Computed values

Zn5PdSr6 (space group Cmmm, No. 65) was studied in r2SCAN meta-GGA, where its E_form equals -0.21 eV per atom. Within r2SCAN meta-GGA, Sc3Ni4Ge4 (space group Immm) is found to have an imaginary part of the interband dielectric function at 0.5 eV of 30, an imaginary part of the interband dielectric function at 0.75 eV of 20, an imaginary part of the interband dielectric function at 1 eV of 22, an imaginary part of the interband dielectric function at 1.25 eV of 25, an imaginary part of the interband dielectric function at 1.5 eV of 24 and an imaginary part of the interband dielectric function at 2 eV of 20. Ru3MnHf4 (space group P4/mmm, No. 123) was studied in r2SCAN meta-GGA, where its imaginary part of the interband dielectric function at 3 eV equals 20 and its imaginary part of the interband dielectric function at 5 eV equals 14. LuRbCs2Cl6 (space group Fm-3m, No. 225) was studied in r²SCAN+rVV10, where its mean Bader atomic volume of cesium equals 43.7 Å³, its mean Bader atomic volume of rubidium equals 25.0 Å³, its mean Bader atomic volume of lutetium equals 12.9 Å³ and its mean Bader atomic volume of chlorine equals 36.9 Å³. Within r²SCAN+rVV10, Mg2RbCs2Br7 (space group I4/mmm, No. 139) is found to have an energy above the convex hull of 27 meV atom⁻¹, a crystal binding energy relative to isolated atoms of 3.26 eV per atom and a mass density of 4.01 g/cm^3. YLi3I6 (space group C2, No. 5) was studied in r²SCAN+rVV10, where its K_0 equals 16 GPa. Within r2SCAN meta-GGA, PdCeSb2 (space group P4/nmm, No. 129) (remark: metallic, and in good metals electrons carry most of the heat) is found to have a Pugh's ratio B/G of 1.94, a longitudinal sound velocity of 3.56 km/s, a transverse elastic wave velocity v_t of 1.97 km/s, a mean acoustic wave velocity of 2.19 km/s, a θ_D of 223 K and a κ_min of 0.49 W/(m K). InPd4Sb3 (space group Imm2, No. 44) was studied in HSE06 hybrid DFT, where its theoretical bandgap equals 0.00 eV.